Calculated properties

| compound | space group | method | formation energy per atom [eV atom⁻¹] |
|---|---|---|---|
| monoclinic NbNiSe2 | P2_1/c | r2SCAN+rVV10 | -0.7 |
| monoclinic BaO8PbTc2 | C2/m | DFT (r2SCAN) | -1.8 |